Task: estimate the PBEsol result for ordered Cd$_{0.8}$Hg$_{0.2}$S$_{0.8}$Se$_{0.2}$ in R3m, No. 160.
Answer: enthalpy of formation -0.54 eV/atom

Task: estimate the r2SCAN result for a neutral nitrogen monovacancy (next to 6 Ta) in Ta$_{3}$V$_{2}$CN$_{4}$ in P$\bar{6}$m2, No. 187 (calculated in a cell of 40 atoms).
Answer: DOS near E$_{F}$ (about ±0.4 eV) 0.334 states/eV per atom

Task: estimate the r2SCAN result for a neutral strontium monovacancy (16-fold site) in Sr$_{3}$PtPd$_{8}$ in C2/m, No. 12 (calculated in a cell of 36 atoms).
Answer: DOS near E$_{F}$ (about ±0.4 eV) 0.638 states/eV per atom

Task: estimate the PBEsol result for TiNbCAs in P$\bar{6}$m2, No. 187.
Answer: second-order elastic constant C$_{33}$ 351.2 GPa, second-order elastic constant C$_{44}$ 186.0 GPa, Poisson's ratio ν$_{H}$ in the Hill approximation 0.242, longitudinal wave speed c$_{L}$ in a polycrystal 7.304 km/s, polycrystalline shear wave velocity 4.259 km/s and elastic-constant Debye temperature T$_{D}$ 591.5 K

Task: estimate the r2SCAN result for a (100)-oriented YPtAu$_{2}$ surface in I4/mmm, No. 139 (t$_{film}$ = 8.1 Å).
Answer: mean nearest-neighbor separation 2.881 Å, separation of the film's two opposite outermost atomic planes 6.269 Å and minimum nearest-neighbour distance 2.787 Å

Task: estimate the SevenNet-l3i5 (machine-learned potential) result for a zinc atom occupying an aluminum lattice site (site 1 of 7) in MoAl$_{4}$ in Cm, No. 8 (1/24 substitution).
Answer: ΔE$_{sub}$ 0.57 eV

Q: What does r2SCAN give for the (110) surface of Y5RhAu4 in P4/mmm (10.0 Å film) (remark: doubtful)?
A: The DOS near E$_{F}$ (about ±0.2 eV) is 0.695 states/eV per atom.

Task: estimate the optPBE-vdW result for ScZn2 in P63/mmc.
Answer: calculated band-gap energy 0.00 eV

Task: estimate the r2SCAN result for Pt$_{4}$Zn$_{3}$Ga in Fmmm, No. 69.
Answer: lattice constant a 5.684 Å, unit-cell parameter b 5.687 Å, lattice parameter c 14.13 Å, theoretical density 15.21 g/cc, mean nearest-neighbor separation 2.666 Å and average distance from Zn to its 12 nearest neighbors 2.735 Å

Q: What does PBEsol give for ordered LaPtSb$_{0.5}$P$_{0.5}$ in P3m1, No. 156?
A: The lowest zone-center optical phonon frequency (negative if imaginary) is 59.43 cm^-1.

Q: What does r2SCAN+SOC give for Re substituting for Ge in Hf3Ge2 in P4/mbm (1 in 12)?
A: The DOS near E$_{F}$ (about ±0.4 eV) is 0.601 states/eV per atom.

Task: estimate the PET-OMAD-S (machine-learned potential) result for LaCuGa in P$\bar{6}$2m, No. 189.
Answer: second-order elastic constant C$_{44}$ 38.98 GPa, Poisson's ratio ν$_{H}$ in the Hill approximation 0.271, longitudinal wave speed c$_{L}$ in a polycrystal 4.134 km/s, polycrystalline shear wave velocity 2.316 km/s and elastic-constant Debye temperature T$_{D}$ 283.1 K